DFT results

Calculations on an O atom (bonded to 2 Ga and 1 Zn; 3.70 Å from the defect) at interstitial H (charge +1; as a hydroxyl; nearest metals Ga at 2.4 Å, Ga at 2.5 Å, Zn at 2.6 Å, Zn at 2.7 Å and Ga at 2.9 Å) in a-InGaZnO (In:Ga:Zn = 1:3:6) with r2SCAN meta-GGA (remark: such values missed their lab check; a learned potential made the glass) yield a quadrupole coupling C_Q of ¹⁷O of 5.21 MHz and a field-gradient asymmetry η of 0.65. Calculations on a potassium atom occupying an aluminum lattice site (KAl) in RuAl (space group #221) with optB86b-vdW on r2SCAN geometries (remark: not checked against measurements) yield a solution energy (against bulk K and bulk Al) of 7.52 eV. Calculations on the Hf-O bond-breaking step in the wet etch of HfF₃-OSi(OH)₃ (cluster model of Hf silicate) by aqueous HF with H₃O⁺ (with 3 extra waters treated explicitly, 1 mol L⁻¹ preassembled etchant, metal first coordinates the incoming group) with ωB97M-V/SMD//B3LYP-D4 (remark: this method missed its lab check; includes the metal's uptake of water; the metal may hold too few waters; forms with a further bridge, which can be much lower, were left out) yield a Gibbs energy of the reactant complex relative to the separated reactants (25 °C) of -66.5 kJ/mol, a Gibbs energy of the first transition state relative to the separated reactants (Hf-F forms and H transfer, 25 °C) of -40.3 kJ/mol, a Gibbs energy of the intermediate relative to the separated reactants (with the bond whole and a new group other than water on the metal, 25 °C) of -78.4 kJ/mol, a Gibbs energy of the second transition state relative to the separated reactants (Hf-O breaks, 25 °C) of -67.6 kJ/mol and a Gibbs energy of the product complex relative to the separated reactants (25 °C) of -86.9 kJ/mol. Calculations on the cadmium–zinc complex (CdGa–ZnGa) in wurtzite GaN (space group #186) (spin state with total moment 2 μB for defect charge 0 and 1 μB for defect charge -1) with DD-r2SCAN (remark: from an extrapolated curve; such barriers missed their lab check, and real ones can be far lower) yield a classical capture barrier from the configuration-coordinate curves (hole capture at charge -1) of 0.08 eV and a Marcus capture barrier (hole capture at charge -1) of 0.03 eV. With r2SCAN meta-GGA, we obtain for scandium impurity atoms dissolved in Re (space group #194) (remark: this method missed its lab check on differences between solutes) an equilibrium activation energy of diffusion by vacancies, from its most stable site of 4.36 eV. With HSE06-D3(BJ)//r2SCAN+rVV10 with a ωB97M-V cluster correction, we obtain for the etch step (*O)2SiF2 + HF(g) + iPrOH(g) → (*O)SiF3 + *OH + CH3(CH(CH3)(OH))(g) (HF breaking the Si-O back bond, with iPrOH as the proton's relay; once the site has reacted with 1 HF) on amorphous SiO₂ surface bearing 4.1 OH per square nanometer (site: Si, initial bonds: F 1.57 Å, F 1.58 Å, O 1.60 Å, O 1.61 Å, bond broken: 1.61 Å, cell area: 1.45 nm²) (remark: r2SCAN+rVV10 missed its lab check on barriers; one patch of a glass that a learned potential made; one site of one small amorphous model; the surface is metastable, as it has a lower form) an activation barrier (from the adsorbed state) of 0.63 eV and an overall barrier (largest rise from any state to a later one, desorption included) of 1.01 eV. With HSE06 on r2SCAN geometries, we obtain for a Zn atom (bonded to 5 O; to 4 O without the defect; 2.51 Å from the defect) at interstitial H (charge -1; as a hydroxyl; nearest metals Zn at 2.4 Å, Zn at 2.5 Å, Ga at 2.9 Å, Ga at 3.2 Å and In at 3.3 Å) in a-InGaZnO (In:Ga:Zn = 3:1:2) (remark: such values missed their lab check; a learned potential made the glass; it may ionize in a larger cell; metals trap two of the electrons, and in HSE06 such forms are almost never as stable as charge +1; includes a lasting rearrangement of the glass) a quadrupole coupling C_Q of ⁶⁷Zn of 25.4 MHz. With r2SCAN+rVV10, we obtain for Pca2₁ Hf₀.₅Zr₀.₅O₂ with 3.12% Ba on cation sites, compensated by vacancies on 1.56% of O sites (-2% biaxially strained (001) film, disorder represented by a single Zr₁₆Hf₁₅BaO₆₃ SQS, concerted polarization flip via Pbcm as the oxygens pass between cations from one side of their plane to the other) a mean travel of the anions relative to the cations of 0.654 Å and an effective charge of an anion over its travel of -1.98 e. With HSE06 hybrid DFT, we obtain for wurtzite AlN with Mg on 25% of the cation sites and Hf on 25% of the cation sites, with the dopants filling adjacent basal planes in turn (stress-free, Al24Mg12Hf12N48 cell) (remark: not checked against measurements) a lattice constant a of 3.272 Å and a lattice constant c of 5.227 Å. With HSE06 on r2SCAN+rVV10 geometries, we obtain for Ge-doped wurtzite ZnO with Ge on 2.08% of cation sites and charge-compensating vacancies on 2.08% of cation sites (stress-free, one Zn₄₆GeO₄₈ SQS, homogeneous ferroelectric reversal along the path through the layered-hexagonal nonpolar reference) a computed band gap (at the transition state) of 2.43 eV. Calculations on Al(C2H5)3 adsorbed on Al-terminated θ-CuAl2(001) precovered with 1.1 iPr-amd per nm² (1.83 nm² cell, iPr-amd: N,N'-diisopropylacetamidinate) with RPBE//rev-vdW-DF2 (remark: the same calculation in rev-vdW-DF2 missed its lab check on clean surfaces; the surface itself rearranges; the layer rearranges into a higher form than its reference, and a lower one may exist; the clean surface's cell may differ in width) yield a change in adsorption energy from the clean surface (positive if weaker) of 0.74 eV. With LAK on r2SCAN geometries, we obtain for an O atom (bonded to 1 In, 1 Ga and 2 Zn; 3.05 Å from the defect) at interstitial H (charge -1; as H on metal; nearest metals Ga at 1.6 Å, In at 1.9 Å, Ga at 2.9 Å, In at 3.3 Å and Ga at 3.4 Å) in a-InGaZnO (In:Ga:Zn = 2:3:1) (remark: such values missed their lab check; a learned potential made the glass; usually not the lowest form at this charge; includes a lasting rearrangement of the glass) a quadrupole coupling C_Q of ¹⁷O of -2.50 MHz. With r2SCAN meta-GGA, we obtain for BP (space group F-43m) a Bader charge of B (on the site beside 4 P) of 0.71 e and a Bader charge of P (on the site beside 4 B) of -0.71 e. With HSE06 on r2SCAN+rVV10 geometries, we obtain for polar orthorhombic (Pca21) ZrO₂ with Ti on 12.5% of the cation sites (0% biaxially strained (111) film, disorder represented by a single Zr₂₈Ti₄O₆₄ SQS, concerted polarization flip via Pbcm as the oxygens pass between cations from one side of their plane to the other) a computed band gap (at the transition state) of 4.63 eV. With PBEsol ΔSCF on r2SCAN+rVV10 geometries, we obtain for a surface Zn atom (bonded to 3 O, and to F of the adsorbate; 1.2 Å below the adsorbate-free surface's top heavy atom) beside reacted NF3 (split into NO (with O from the slab, on O) and 3 × F (on Zn)) on ZnO(0001) (wurtzite, hydroxylated, 5.6 bridging OH/nm²) (adsorbate coverage of 0.92 per nm²) (remark: its lab check passed, but had no case like this; the slab has an unscreened polarization field; the slab's own field lowers the top's lines by roughly 0.2 eV against the substrate's; other products may be lower) a core-level Zn 2p3/2 binding-energy shift (relative to the substrate's own line) of 0.11 eV. Calculations on the vacancy–hydrogen complex (V_O–Hᵢ) in cuprite (Cu₂O) (charge +1, atom: Cu with 1 H at 1.62 Å and 1 O at 1.90 Å, 1.6 Å from the defect) with r2SCAN ΔSCF (remark: such values missed their lab check, which had only other elements; the H fills the vacancy) yield a core-level Cu 2p binding-energy shift (relative to the perfect crystal) of 1.05 eV, an initial-state part of the Cu 2p shift (relative to the perfect crystal) of 0.97 eV and a final-state (screening) part of the Cu 2p shift (relative to the perfect crystal) of 0.08 eV. Calculations on an N vacancy with 2 H atoms added near the interface between Si₃N₄ and the polar faces of GaN (5.1 Å into amorphous Si₃N₄ from interface 1 (Ga face, (0001), of GaN)) with HSE06 hybrid DFT (remark: one site in one model; the passivant doesn't stay bonded at the defect; this method missed its lab check) yield an isotropic Si-29 hyperfine coupling of the atom with the most spin (charge state +2) of -493.3 MHz. Calculations on Al(acac)(CH₃)₂ on the Pt(111) surface (acac: acetylacetonate) with detailed balance with unit sticking on r2SCAN+rVV10//rev-vdW-DF2 (remark: the same calculation in rev-vdW-DF2 missed its lab check on binding energies; a bond is so stretched that an adsorbate may be little more than its pieces; some starts fell apart, so it may be short-lived) yield a log10 of the desorption rate constant in s⁻¹ (200 °C) of -4.3, a log10 of the desorption rate constant in s⁻¹ (300 °C) of 0.0 and a log10 of the desorption rate constant in s⁻¹ (400 °C) of 2.9. With DFT (PBEsol), we obtain for randomly distributed substitutional Ir on Ni sites in NiSi (space group #62) (24% of Ni sites, equivalent to 12.0 per 100 total lattice sites) a density of states at the Fermi level of 0.26 states/(eV atom). With HISS, we obtain for a vacant Al site close to the coherent, pseudomorphic Al₀.₅Ga₀.₅N/GaN(0001) interface (1.0 Å into the Al0.5Ga0.5N from interface 2, the N face, (000-1), of GaN against Al0.5Ga0.5N, at a site bonded to 4 N, Fermi level at the VBM of GaN, against fcc Al) (remark: one site in one model; a broken-symmetry spin state; a hybrid's energy for a metal is a doubtful reference; not checked against measurements) a formation energy (charge +1) of 8.72 eV. With LAK on r2SCAN geometries, we obtain for an O atom (bonded to 1 In, 1 Ga and 1 Zn; 1.80 Å from the defect) at interstitial H (charge -1; as a hydroxyl; nearest metals Zn at 2.4 Å, In at 2.5 Å, Zn at 2.6 Å, Zn at 3.0 Å and In at 3.0 Å) in a-InGaZnO (In:Ga:Zn = 2:1:2) (remark: such values missed their lab check; a learned potential made the glass; it may ionize in a larger cell; metals trap two of the electrons, and in HSE06 such forms are almost never as stable as charge +1; includes a lasting rearrangement of the glass) a quadrupole coupling C_Q of ¹⁷O of 3.47 MHz. With r2SCAN+rVV10, we obtain for the reaction Si-O + HBr → Si-Br + H-O of one molecule with one Si-O bond in amorphous HfSiO4 (at one 1.63 Å bond picked as typical, with the attacked Si bonded to 4 O, and the leaving O to 1 Si and 1 Hf at an angle of 137° to the bond) (remark: a learned potential made the glass) a computed gap of the cell at Γ (before the molecule comes) of 4.76 eV. Calculations on the reaction Si2H6* → 2 SiH3* on Co/Si-terminated CoSi(100) precovered with 3.2 Me-amd per nm² (1.56 nm² cell, Me-amd: N,N'-dimethylacetamidinate) with harmonic transition-state theory on optB88-vdW//rev-vdW-DF2 (remark: the same calculation in rev-vdW-DF2 missed its lab check on clean surfaces' barriers; it may split as it lands; the layer has a lower arrangement that the search missed; the saddle has no imaginary mode on a rigid slab) yield a log10 of the forward rate constant in s⁻¹ (200 °C) of 9.5, a log10 of the forward rate constant in s⁻¹ (300 °C) of 10.1 and a log10 of the forward rate constant in s⁻¹ (400 °C) of 10.5. With r2SCAN+rVV10 on rev-vdW-DF2 geometries, we obtain for an ordered monolayer of the thiol C10H5F17S (R-SH → RS* + H*, R = 1H,1H,2H,2H-perfluorodecyl, H* on a surface anion) on bare GeO₂(110) in the rutile structure (2.8 molecules/nm², 1 per cell) (remark: this kind of calculation missed its lab check; sensitive to the slab's thickness; such changes were mostly too negative) a change in work function on coating (the step in the vacuum level, with no band bending) of -0.75 eV.